Simulation summary

We ran r²SCAN+rVV10 on the etch step (*Si)SiI3 → *SiI + SiI2(g) (SiI2 leaving) on slab of Si(111) whose top-layer atoms are each capped with one H (1.15 nm² supercell) (remark: this method missed its lab check on barriers) and found that its activation barrier is 1.50 eV and its overall barrier (largest rise from any state to a later one, desorption included) is 1.57 eV. When the reaction O-H* + SiH3(NiPr2) → O-SiH3* + HNiPr2 (SiH3(NiPr2) = (diisopropylamino)silane) on amorphous SiO2 with 4.1 OH/nm² (1.45 nm² surface unit cell) is calculated with HSE06-D3(BJ)//r²SCAN+rVV10 (remark: r2SCAN+rVV10 missed its lab check on barriers; one patch of a glass that a learned potential made; the reference surface relaxed to a lower form; the slab has a lower form), the activation barrier (from the adsorbed state) is 0.21 eV and the transition-state energy (relative to the separated reactants) is -0.92 eV.